Calculated properties

Within MACE-MPA-0 (machine-learned potential), Nb2ZrTiO8 (No. 139) is found to have a shear modulus (Hill average) of 68.87 GPa, a Young's modulus (Hill average) of 189.5 GPa and a highest zone-centre vibration of the computed cell of 633.1 cm⁻¹.
In2GaAl3Sb5As (No. 8) was studied in PET-OMat-S (machine-learned potential), where its shear modulus (Hill average) equals 25.10 GPa, its Young's modulus (Hill average) equals 63.59 GPa, its highest zone-centre vibration of the computed cell equals 316.5 cm⁻¹, its energy of mixing from In2GaAl3Sb6 and In2GaAl3As6 in the Cm structure equals 5.033 meV/atom, its Poisson's ratio (Hill average) equals 0.267 and its Vickers hardness (empirical estimate) equals 3.791 GPa.